Calculated properties

[rev-vdW-DF2//r²SCAN+rVV10] a-SiO₂ with 4.1 F atoms/nm², etch step (*O)SiF3 + H2O(g) → *OH + SiF3(OH)(g) (H2O breaking the last Si-O back bond; once the site has reacted with 2 HF), at the Si atom initially coordinated to three F at 1.56, 1.57 and 1.57 Å and one O at 1.60 Å, breaking the 1.60 Å bond, 1.45 nm² supercell (remark: r2SCAN+rVV10 missed its lab check on barriers; one patch of a glass that a learned potential made; one site of one small amorphous model; the surface is metastable, as it has a lower form): reaction barrier measured from the adsorbed initial state = 1.13 eV, transition state energy E_TS referenced to the free reactants = 0.56 eV, activation energy of the reverse reaction starting from the adsorbed products = 0.81 eV